Computed values

[MS0] orthorhombic Pd₃Au₄ (Immm) (remark: doubtful: it includes the strain energy of another functional's geometry): heat of formation = -0.08 eV atom⁻¹
[PET-OMat-S (machine-learned potential)] hexagonal Pd₆Ge₂As (P6̄2m): heat of formation = -0.48 eV atom⁻¹
[MS-B86bl] orthorhombic Ag₂SnSTe₂ (Cmc2₁): heat of formation = -0.11 eV atom⁻¹
[HSE06] Sn2SO3 (R-3m): heat of formation = -1.22 eV atom⁻¹
[PBEsol] monoclinic Ca₃Cu₃Ga₆SnSi₂ (C2): heat of formation = -0.37 eV atom⁻¹
[PBEsol] hexagonal ZrPtZn (P6̄2m): heat of formation = -0.83 eV atom⁻¹
[HSE06] hexagonal BaMg₃ (P6₃/mmc) (remark: doubtful: it includes the strain energy of another functional's geometry): heat of formation = 0.01 eV atom⁻¹
[HSE06] rhombohedral RhCo₂Al₄ (R3̄m) (remark: doubtful: it includes the strain energy of another functional's geometry): heat of formation = -0.53 eV atom⁻¹
[r²SCAN] orthorhombic WPt₂Si₃ (Pmc2₁): heat of formation = -0.55 eV atom⁻¹
[r2SCAN+SOC] orthorhombic Ba₂IrPdIn₄ (Amm2) (remark: doubtful: it includes the strain energy of another functional's geometry): heat of formation = -0.59 eV atom⁻¹
[PET-OMat-S (machine-learned potential)] Hf4MnFe3 (P4/mmm): heat of formation = -0.30 eV atom⁻¹
[HSE06] monoclinic GeSbTe₃ (P2₁/m) (remark: doubtful: it includes the strain energy of another functional's geometry): heat of formation = -0.05 eV atom⁻¹
[HSE06] Zn4SiGeSe8 (I-4): heat of formation = -0.55 eV atom⁻¹
[LDA] monoclinic Cu₂ZrS₃ (P2₁/m) (remark: doubtful: it includes the strain energy of another functional's geometry): heat of formation = -0.95 eV atom⁻¹
[MACE-MPA-0 (machine-learned potential)] SrPd2Al (Pmmn): heat of formation = -0.76 eV atom⁻¹
[HSE06] monoclinic Hf₃Zr₃Ga₂O₂ (Cm): heat of formation = -1.38 eV atom⁻¹
[LDA] LaScIn (P4/nmm) (remark: doubtful: it includes the strain energy of another functional's geometry): heat of formation = -0.36 eV atom⁻¹
[PET-OMAD-S (machine-learned potential)] monoclinic ScBi₃Se₆ (P2₁/m): heat of formation = -0.65 eV atom⁻¹
[MACE-MPA-0 (machine-learned potential)] monoclinic Fe₂Ni₅ (C2/c): heat of formation = -0.05 eV atom⁻¹
[LDA] Rb2OsO4 (I-42m) (remark: doubtful: it includes the strain energy of another functional's geometry): heat of formation = -1.54 eV atom⁻¹
[HSE06] tetragonal RhPt₈ (I4/mmm): heat of formation = 0.00 eV atom⁻¹
[BEEF-vdW] orthorhombic Co₃PdFe (Cmcm) (remark: doubtful: it includes the strain energy of another functional's geometry): heat of formation = 0.07 eV atom⁻¹
[OFR2] orthorhombic IrPdGe₂ (Pmn2₁) (remark: doubtful: it includes the strain energy of another functional's geometry): heat of formation = -0.42 eV atom⁻¹
[HSE06] trigonal Hf₂Pd₃In (P3̄m1) (remark: doubtful: it includes the strain energy of another functional's geometry): heat of formation = -0.82 eV atom⁻¹